* La3ZnIn2 (space group P4/mmm), (110) surface, 10.6 Å film: r2SCAN mean distance to the nearest neighbour 3.275 Å, distance between the film's outermost nuclei 8.417 Å, shortest distance between two atoms 3.121 Å
* hexagonal Y3Ag3Si2Ge (space group P-62m, no. 189), (10-10)-oriented surface, 6.0 Å film: r2SCAN mean distance to the nearest neighbour 2.728 Å, distance between the film's outermost nuclei 4.888 Å, shortest distance between two atoms 2.638 Å